DFT results

The reaction Sc* + BCl3(g) → [1 B in Sc's place]* + ScCl3(g) at a top Sc atom (originally bonded to 5 O) on adsorbate-free Sc₂O₃(111) (bixbyite) (lateral cell area of 1.67 nm²) was studied in ωB97M-V//r2SCAN+rVV10 (remark: not checked against measurements), where its energy change of the conversion reaction equals 1.39 eV. The reaction La* + WCl6(g) → [1 W in La's place, with 3 Cl adsorbed]* + LaCl3(g) at a top La atom (originally bonded to 6 O) on bare hexagonal La2O3(0001) (1.20 nm² cell) was studied in RPBE//r2SCAN+rVV10 (remark: not checked against measurements), where its energy change of the conversion reaction equals -5.18 eV. The reaction Si* + 2 AlCl3(g) → [2 Al in Si's place, with 2 Cl adsorbed]* + SiCl4(g) at a top Si atom (originally bonded to 4 O) on amorphous SiO₂ with 1.4 free OH per nm² (lateral cell area of 1.45 nm²) was studied in r2SCAN+rVV10 (remark: not checked against measurements; a state may be metastable; another Si also takes a fifth neighbour, which the equation doesn't show; one patch of a glass that a learned potential made; the site is in a strained three-membered ring; the surface is metastable, as it has a lower form), where its energy change of the conversion reaction equals -2.56 eV. Within r2SCAN+rVV10, the reaction Ge* + 2 Al(CH3)3(g) → [2 Al in Ge's place, with 2 CH3 adsorbed]* + Ge(CH3)4(g) at a top Ge atom (originally bonded to 5 O) on clean rutile GeO₂(110) surface (lateral cell area of 1.43 nm²) (remark: not checked against measurements; a state may be metastable; sensitive to the slab's thickness) is found to have an energy change of the conversion reaction of -8.75 eV.